DFT results

With DFT-r2SCAN, we obtain for a (110)-oriented surface of V₂MnFe [P4/mmm] (film 4.0 angstroms in thickness) (remark: doubtful) a WF of 4.45 eV.
Calculations on Br substituting for Se in a sheet of Sb2SeTe2 (under +0.75% of biaxial strain in its plane, 25% Br) with DFT-HSE06 (remark: doubtful) yield a WF of 4.51 eV.
With DFT-PBEsol, we obtain for a (001) surface slab of CuAuSn (approx. thickness 13 Å, In instead of the outermost Sn) a WF of 4.37 eV.
With DFT (LDA), we obtain for a (010)-oriented surface of Ta₂NbC₃ [Immm] (film 9.0 angstroms in thickness) a WF of 3.78 eV.
Calculations on a (100) surface slab of Ag₃Sn (around 7 Å in thickness) with DFT-PBEsol yield a WF of 4.53 eV.
With DFT-PBE, we obtain for a (100)-oriented surface of D022 NbAl₃ (film 3.8 angstroms in thickness) a WF of 3.81 eV.
Calculations on a (010)-oriented surface of PtPd₃Ni₂Si₃ [Amm2] (film 21.1 angstroms in thickness) with DFT-r2SCAN yield a WF of 4.72 eV.
With DFT-PBEsol, we obtain for a (0001)-oriented surface of ordered Sn₀.₅Ge₀.₅ [R-3m] (14.1 Å slab, dangling bonds saturated with H) a WF of 4.45 eV.